Simulation summary

Calculations on an H atom (of a hydroxyl; nearest O at 0.988 and 1.79 Å; its O has Zn at 1.99 Å (which has 5 O), In at 2.25 Å (6 O), In at 2.33 Å (5 O)) at interstitial H (charge +1; as a hydroxyl; nearest metals Zn at 2.5 Å, In at 2.8 Å, In at 2.9 Å, In at 2.9 Å and In at 3.0 Å) in amorphous In-Ga-Zn oxide (In:Ga:Zn = 10:1:1) with HSE06 on r²SCAN geometries (remark: such values missed their lab check, which had only other elements; a learned potential made the glass) yield an electric quadrupole coupling constant C_Q of the ²H nucleus of 0.225 MHz and an electric field gradient asymmetry parameter of 0.04.
Calculations on gaseous Zr(OMe)4(SMe2)⁺ (doublet, cation of: (dimethyl sulfide)tetramethoxozirconium) with ωB97X-D3(BJ) yield a highest single-ligand methoxide spin population (Hirshfeld analysis) of 0.24 and a Hirshfeld spin population on the dimethyl sulfide ligand of 0.74.
With transition-state theory on RPBE//r²SCAN+rVV10, we obtain for the ligand transfer F* + Si(CH3)4 → CH3* + SiF(CH3)3, which hands CH3 to a top Y atom (originally bonded to 8 F) on YF3(010) (1.66 nm² cell) (remark: r2SCAN+rVV10 missed its lab check on barriers) a log10 r (r in s⁻¹ per free site) from the gas phase at 1 Torr, 150 °C of -37.7, a log10 r (r in s⁻¹ per free site) from the gas phase at 1 Torr, 250 °C of -30.4 and a log10 r (r in s⁻¹ per free site) from the gas phase at 1 Torr, 350 °C of -25.4.
Calculations on an H atom (neighbours Ga at 1.64 Å (which has 3 O), In at 2.11 Å (5 O); nearest O at 2.74 and 2.84 Å) at an O vacancy holding two H (charge +2; as one H on metal and a hydroxyl; the missing O was bonded to 1 In and 2 Ga; nearest metals Ga at 1.9 Å, In at 2.1 Å, Ga at 2.5 Å, In at 3.1 Å and Ga at 3.5 Å) in a-InGaZnO (In:Ga:Zn = 2:3:1) with HSE06 on r²SCAN geometries (remark: such values missed their lab check, which had only other elements; a learned potential made the glass) yield an electric quadrupole coupling constant C_Q of the ²H nucleus of 0.072 MHz and an electric field gradient asymmetry parameter of 0.11.
Calculations on the band of the O-H stretch of OH bonded to Si (one mode per cell) at the reacting site after the step H2O(g) → OH* + H* (at two bonded surface atoms (bare Si and bare Si)) on otherwise H-covered Si(110) (1.3 nm² cell) with PBEsol (remark: not checked against measurements; the product may have lower forms; rough, from few k-points) yield an infrared band strength per cell, summed over the two in-plane axes of 590 km/mol.
Calculations on vacancy-assisted Be migration in cubic NbC (space group Fm3̄m) (on C's site, paired with a vacancy of C) with optB86b-vdW on r²SCAN geometries (remark: the same calculation in r2SCAN missed its lab check; sensitive to the numerical settings) yield an extrinsic diffusion activation energy (fixed vacancy concentration) of 2.47 eV.
Calculations on a Ga atom (neighbours O at 1.81, 1.82, 1.88 and 1.90 Å; nearest metal Zn at 2.83 Å; 3.18 Å from the defect) at an O vacancy (charge +1; the missing O was bonded to 1 Ga and 3 Zn; nearest metals Ga at 1.7 Å, Zn at 2.0 Å, Zn at 2.6 Å, Zn at 2.8 Å and Ga at 3.2 Å) in amorphous Ga-Zn-O with Ga:Zn = 1:5 with HSE06 on r²SCAN geometries (remark: not checked against measurements; a learned potential made the glass; this method's Ga and In couplings were 30 to 70% too small in two measured radicals; the isotropic part lacks core polarization; this form is never the stable one in HSE06) yield an isotropic component of the ⁶⁹Ga hyperfine coupling tensor of -20.9 MHz, a smallest-magnitude principal value of the ⁶⁹Ga hyperfine tensor of -20.0 MHz, a principal ⁶⁹Ga HFCC (middle in magnitude) of -21.1 MHz and a principal ⁶⁹Ga HFCC (largest in magnitude) of -21.7 MHz.
With HSE06 on r²SCAN geometries, we obtain for an O atom (bonded to 1 Ga and 2 Zn; to 1 In, 1 Ga and 2 Zn without the defect; 2.96 Å from the defect) at interstitial H (charge -1; as a hydroxyl; nearest metals Ga at 2.4 Å, Zn at 2.6 Å, In at 3.0 Å, Ga at 3.1 Å and Ga at 3.5 Å) in a-InGaZnO (In:Ga:Zn = 1:2:1) (remark: such values missed their lab check; a learned potential made the glass; it may ionize in a larger cell; metals trap two of the electrons, and in HSE06 such forms are almost never as stable as charge +1; the sign means little, as η is near 1) a ¹⁷O NMR quadrupolar coupling parameter C_Q of 4.82 MHz.
Calculations on the reaction Rh(EtCp)(chd)* → Rh(EtCp)* + chd* on Rh(100) (chd: 1,3-cyclohexadiene) with RPBE//rev-vdW-DF2 (remark: the path may rise further; only an estimate, as no saddle converged; the reactant is unbound in this method, so this means little) yield an activation energy from the adsorbed reactant of 0.30 eV.
Calculations on an unsupported ultrathin film of rutile-phase TiO₂ (P42/mnm) consisting of 6 cation planes parallel to (110) (2×1 cell, bare, doped with 2 Lu for Ti and 1 O vacancy per 38 Å² cell, dopants in the outermost cation layer) with r²SCAN+rVV10 (remark: not checked against measurements) yield a solution energy (taking up bixbyite Lu2O3 and giving off rutile TiO2) of 0.597 eV per Lu and a change in vacuum-level discontinuity on dopant incorporation (surface near the dopants minus remote surface) of -0.55 eV.
Calculations on one HCl molecule in standard-density a-SiO₂ network prepared by the bond-switch technique (at one cell's lowest site, centred 3.1 Å from the nearest atom of the undisturbed glass, closest contact H to O 1.89 Å) with r²SCAN+rVV10 (remark: not checked against measurements; the glass is a bond-switching model) yield an E_sol (vs. free gas, < 0 if bound) of -0.42 eV and a ZPE correction to the solution energy of 0.05 eV.
With ωB97M-V/SMD//B3LYP-D4, we obtain for the splitting of the silicon–bromine bond of Si(SiH₃)₃–Br (a cluster mimicking silicon etched with a halogen) by OH⁻ in water (2 further explicit waters, etchant at 1 mol/L, direct path with no adduct) (remark: this method missed its lab check; rough, as its top isn't a saddle) a ΔG‡ at 25 °C (maximum rise in G from the reactants or any prior minimum) of 32.3 kJ/mol, a log₁₀(k_TST/s⁻¹) per bond (25 °C, [etchant] = 1 M) of 7.1 and a log10 of the dilute-limit bimolecular TST rate constant per bond in M⁻¹ s⁻¹ at 25 °C of 7.1.